| Formula | Space group | System | Functional | Remark | γ_surf [J m⁻²] |
|---|---|---|---|---|---|
| Ca5Hg3(103) surface | I4/mcm | - | r²SCAN | - | 0.63 |
| CuBe2GaS4(110) surface | I-42m | - | r²SCAN | - | 0.61 |
| bismuth copper oxytelluride(101) surface | P4/nmm | - | GGA-PBEsol | - | 0.41 |
| Fe8Co2Ga | C2/m | (201) surface | r²SCAN | - | 2.37 |
| CrTiN2(10-17) surface | R-3m | - | r²SCAN | - | 1.90 |
| MnCo(310) surface | Pm-3m | - | r²SCAN | - | 2.33 |
| luzonite Ga3AlAs4 | P-43m | (310) surface | r²SCAN | perhaps lowered by a distortion | 0.98 |
| MgGa2GeO6(110) surface | P2_1/c | - | r²SCAN | - | 0.92 |
| Sc2Fe3Si(11-20) surface | P6_3/mmc | - | r²SCAN | - | 2.12 |
| Ca3Hg(011) surface | Pnma | - | r²SCAN | - | 0.59 |
| ThNiAs2(101) surface | P4/nmm | - | r²SCAN | perhaps lowered by a distortion | 1.07 |
| In2SbP(110) surface | I-42d | - | r2SCAN+rVV10 | - | 0.66 |
| Ba3Lu4O9 | R32 | (10-17) surface | r²SCAN | - | 1.09 |
| Zn4Se3S(100) surface | P-43m | - | r²SCAN | - | 0.63 |
| ZrRhGa(11-20) surface | P-62m | - | r²SCAN | - | 1.90 |
| Ti2GaGe3(102) surface | Amm2 | - | r²SCAN | - | 1.41 |
| FeCoB2 | Pmc21 | (102) surface | r²SCAN | - | 2.20 |
| L21 ScCu2Al(111) surface | - | - | r²SCAN | - | 1.68 |
| double perovskite Ba2NiMoO6(111) surface | Fm-3m | - | r2SCAN+U | may be polar | 1.55 |
| lanthanum hafnate pyrochlore(110) surface | - | - | r²SCAN | - | 1.42 |
| Zr2Ga3(131) surface | Fdd2 | - | r²SCAN | - | 1.81 |
| La2MgNi16(0001) surface | R3m | - | r²SCAN | - | 1.83 |
| EuRuSi2(10-1) surface | P2_1/m | - | r²SCAN | - | 1.55 |
| Cr3FeAs4(10-1) surface | P2/m | - | r²SCAN | - | 1.14 |